Computed values

[r²SCAN] RhIn2 (P4/mmm), (110) surface, ending in 2 In over Rh: vacuum work function = 3.89 eV
[r2SCAN+rVV10 with HSE06 band edges] Au2O7Se2 (Pba2) (remark: only lower bounds): n-type pinning energy below the conduction band minimum = -0.45 eV
[r²SCAN] Ga4CaO7 (C2/c), neutral missing O atom, Wyckoff position 8f (0.11, 0.25, 0.64), in the O-rich limit: defect formation enthalpy ΔH_f = 4.11 eV
[r2SCAN with HSE06 band edges] stannite Cu2HgGeS4 (I-42m), Ge vacancy (remark: further charges may be stable): charge-state transition level (0/2+) referenced to the VBM = 0.32 eV, charge-state transition level (0/2+) under the CBM = 0.77 eV, charge-state transition level (2-/0) referenced to the VBM = 0.65 eV, charge-state transition level (2-/0) under the CBM = 0.43 eV
[r²SCAN] Zn3Mo2O9 (P21/m), (100) surface, ending in O over Mo and, on the other side, ending in 2 O over O, Zn and Mo: surface energy averaged over both terminations = 0.53 J/m², E_SS − E_V (filled surface states) = 0.19 eV, mean tensile surface stress averaged over in-plane directions = 0.7 N/m
[r2SCAN with HSE06 band edges] RhSbAs (P21/c), O on As's site (remark: further charges may be stable): charge-state transition level (-/+) referenced to the VBM = 0.40 eV, charge-state transition level (-/+) under the CBM = 0.19 eV
[r2SCAN with HSE06 band edges] Ti2Ba3O7 (Fmm2), missing Ba atom, Wyckoff position 8c at (0, 0.18, 0.0), growth conditions giving the defect its lowest formation energy (remark: further charges may be stable): formation energy with the Fermi level at midgap = 1.33 eV
[r²SCAN] Tl5Ce3 (110) surface (Cmcm), terminated by Ce over 2 Tl and, on the other side, terminated by 2 Tl over 2 Ce: surface energy averaged over both terminations = 0.89 J/m², mean tensile surface stress averaged over in-plane directions = 0.5 N/m
[r2SCAN+U] Mn2As2O7 (C2/m), (110) surface, ending in 2 O over Mn, from the bulk band edges: electron affinity (EA) = 3.93 eV
[r²SCAN] CrH2 (110) surface (I4/mmm), terminated by half a plane of H over Cr: azimuthally averaged tensile surface stress = 1.6 N/m
[r2SCAN+rVV10 with HSE06 band edges] In2BiSe4 (P4/nnc), N dopant on a Se site, in the growth regime where the defect forms most readily (remark: further charges may be stable): formation energy in the +1 charge state with the Fermi level at the valence band maximum = 2.74 eV, formation energy in the -1 charge state with the Fermi level at the valence band maximum = 3.86 eV
[r2SCAN+rVV10 with HSE06 band edges] Sr2TbAlSe5 (Cmc21), Zr on Tb's site, in the growth that favours it most (remark: further charges may be stable): formation energy in the +1 charge state with the Fermi level at the valence band maximum = -1.58 eV, formation energy in the 0 charge state with the Fermi level at the valence band maximum = 0.18 eV, formation energy in the -1 charge state with the Fermi level at the valence band maximum = 3.00 eV